First-principles data

* hexagonal Ca9Te2SeC9 in P-62m: PBEsol bulk modulus 59 GPa